Crystal  Symmetry  Case  expt.  Method  Bulk elastic modulus [GPa]
FeAs2  Pnnm  -  -  PET-MAD-S 1.6 (machine-learned potential)  137
AlSc4InN6  C2/m  -  -  MACE-MPA-0+D3(BJ) (machine-learned potential)  219
bcc Ta  -  at 2 GPa  Ta (Im-3m): bulk modulus 194 GPa (isothermal, pressure derivative fixed from ultrasonics, diamond anvil cell XRD)  DFT-PBEsol  216
GaSb  -  -  bulk modulus 56.5 GPa  PET-OMat-S (machine-learned potential)  46
ordered Y3Sc0.5Al0.5N4  R-3m  -  -  PET-OMAD-S (machine-learned potential)  174
beta-NiAl  -  in the unit cell of IrAl  unstrained NiAl (Pm-3m): bulk modulus 166 GPa  DFT-PBEsol  93
NbMnB4  Pmmm  -  -  MACE-MPA-0 (machine-learned potential)  210
Ga6PAs5  P3m1  -  -  PET-OMAD-S+D3(BJ) (machine-learned potential)  72
rock-salt BaTe  Fm-3m  -  bulk modulus 35.8 GPa  rSCAN  30
Ca3PbO  Pm-3m  in the unit cell of Ba3PbO  -  MACE-MPA-0 (machine-learned potential)  4
LuCoMnO4  R3m  -  -  PET-OMat-S (machine-learned potential)  150
GaBAsSb  R3m  -  -  PET-OMAD-S (machine-learned potential)  79